First-principles data

Task: estimate the HSE03 result for Ga2 N1 P1 [Pmc21].
Answer: theoretical band gap 0.88 eV

Q: What does PBEsol give for nickeline (NiAs) (+2% biaxial strain in the (0001) plane, other dimensions held)?
A: The theoretical band gap is 0.00 eV.
In the lab, unstrained NiAs (niccolite, P63/mmc) shows a band gap of 0 eV (metallic, no gap).

Q: What does LAK give for Sc2BiSb [P4/mmm]?
A: The theoretical band gap is 0.00 eV.

Task: estimate the PBE0 result for C1 N1 Na1 O1 [R3m].
Answer: theoretical band gap 6.73 eV

Task: estimate the r2SCAN result for beta-cristobalite SiO2 [I-42d] (+2.25% biaxial strain in the (001) plane, other dimensions held).
Answer: theoretical band gap 6.35 eV
In the lab, unstrained SiO2 (amorphous, fused silica) shows a band gap of 9.0 eV (298 K).

Task: estimate the HSE06@PBE result for Ag1 F1 Sr1 Te1 [P4/nmm].
Answer: theoretical band gap 2.33 eV

Q: What does WC give for perovskite KMgF3?
A: The theoretical band gap is 7.14 eV.

Q: What does WC give for K2MgZnF6 (potassium magnesium zinc fluoride) [Fm-3m]?
A: The theoretical band gap is 5.87 eV.

Q: What does HSE06@PBE give for rock-salt NaI?
A: The theoretical band gap is 4.63 eV.
In experiments on it, the band gap is 5.89 eV.

Q: What does GW (G0W0 from PBE) give for rock-salt PbTe (+1.5% biaxial strain in the (001) plane)?
A: The theoretical band gap is 1.10 eV.
Measurements on unstrained PbTe (Fm-3m) find a band gap of 0.32 eV (298 K).

Task: estimate the PBEsol result for CaF2-type NiSi2 (at 4 GPa).
Answer: theoretical band gap 0.00 eV

Q: What does PBE give for hexagonal InN (+3% biaxial strain in the (0001) plane, other dimensions held)?
A: The theoretical band gap is 0.00 eV.
Experimentally, unstrained InN (wurtzite, P63mc) has a band gap of 0.7 eV (298 K, approximate).